Computed values

formula & symmetry & method & net magnetization [μ_B/atom] \\
\hline
ThAl2 & P6/mmm & r2SCAN+rVV10 & 0.00 \\